Simulation summary

adsorbed Ag monomer on ML 1T-SnS2, non-reacted adsorption configuration / HSE06+D3(BJ)//r2SCAN+rVV10 (remark: the same calculation in r2SCAN+rVV10 missed its lab check) / E_b = E_slab + E_atom − E_slab+atom 1.57 eV
adsorbed Sn monomer on ML 1T-PtSe2, non-reacted adsorption configuration / HSE06+D3(BJ)//r2SCAN+rVV10 (remark: the same calculation in r2SCAN+rVV10 missed its lab check) / E_b = E_slab + E_atom − E_slab+atom 1.67 eV
lone Bi adatom on bare wurtzite ZnO(10-10), non-reacted adsorption configuration / rev-vdW-DF2 (remark: the same calculation in r2SCAN+rVV10 missed its lab check) / E_b = E_slab + E_atom − E_slab+atom 1.77 eV
individual Co atom on an uncovered InP(110) substrate, adsorbate–surface reactions permitted / r2SCAN+rVV10 (remark: this method missed its lab check; an atom lies within the surface; it reacts with the surface, and a lower structure may well be missing) / E_b = E_slab + E_atom − E_slab+atom 3.54 eV